First-principles data

monoclinic GaAlO3 (C2/m)
functional: r2SCANh
remark: without LO-TO splitting
maximum zone-center phonon frequency (no LO-TO splitting): 815 cm^-1

yttrium manganese silicide YMnSi (P4/nmm, No. 129)
functional: r2SCAN
net magnetic moment μ: 0.00 Bohr magnetons per atom

CaAl2Si2-type BaMg2As2 (P-3m1), temperature: 300, mass of: Ba, mass: 40.1
functional: Boltzmann equation in r2SCAN, with Ba's mass set to 40.1
off-diagonal share of the phonon thermal conductivity at 300 K from r2SCAN Boltzmann transport with one atomic species assigned a different mass: 1.24 %
four-phonon scattering fraction for heat-carrying modes at 300 K from the Boltzmann transport equation with r2SCAN and an altered atomic mass for one element: 5.4 %
mean free path Λ_50 at which the normalized cumulative κ_lat reaches 0.5 (r²SCAN BTE, one element's mass modified, T = 300 K): 28.6 nm
lattice thermal conductivity along the a axis at 300 K from the Boltzmann transport equation in r2SCAN with the atomic mass of one element changed: 8.21 W/mK
phonon thermal conductivity along the b axis at T = 300 K from r²SCAN Boltzmann transport calculations with the mass of one atomic species modified: 8.21 W/mK
lattice thermal conductivity along the c axis at 300 K (BTE, r2SCAN, one element's mass modified): 5.69 W/mK

La2CoSn4 (Amm2)
functional: r2SCAN
bulk modulus: 59 GPa

Sc5Sb4S (I4/mmm, No. 139)
functional: r2SCAN+rVV10
formation energy from the elements: -1.28 eV atom⁻¹

indium aluminum fluoride InAl2F9 (P321, No. 150)
functional: r2SCAN
calculated band gap: 6.34 eV

HgSnS3 (C2221), temperature: 300
functional: r2SCAN
lattice contribution to the thermal conductivity at 300 K, maximized over direction (Boltzmann equation, r2SCAN functional): 0.78 W/mK
direction-averaged phonon thermal conductivity of the isotopically pure crystal at 300 K from the Boltzmann transport equation with r2SCAN: 0.64 W/mK
fractional four-phonon contribution to the inverse lifetime of heat-carrying phonons at 300 K from Boltzmann transport theory at the r2SCAN level: 32.0 %
r2SCAN BTE mean free path Λ_50 at 50% thermal conductivity accumulation at 300 K: 14.1 nm
aa component of the lattice thermal conductivity tensor at 300 K (BTE with r2SCAN force constants): 0.57 W/mK
κ_lat,b (300 K, BTE, r2SCAN): 0.53 W/mK

NbMo4 (C2/m), (31-1) surface
functional: r2SCAN
surface energy: 3.30 J/m2

K3SbSe3 (P213)
functional: r2SCAN+rVV10
mass per unit volume: 3.45 g/cc
energy relative to competing phases: -93 meV atom⁻¹
cohesive energy (E_coh): 3.08 eV atom⁻¹

Hf8C3N2 (C2/m)
functional: r2SCAN
mass per unit volume: 12.88 g/cc
energy relative to competing phases: 18 meV atom⁻¹
cohesive energy (E_coh): 7.61 eV atom⁻¹
total density of states (TDOS) at E_F: 0.37 per eV per atom

ruthenium aluminum boride Ru4Al3B2 (P4/mmm, No. 123)
functional: r2SCAN, for the best-conducting or the mean polarisation
remark: above a zero of ε1 at 0.93 eV that is too damped to count
lowest plasmon energy for the electric field along the most conductive direction or averaged over directions: 23.71 eV

silver mercury fluoride AgHg6F12 (R-3, No. 148)
functional: r2SCAN
G-modulus: 13 GPa
Young's modulus: 37 GPa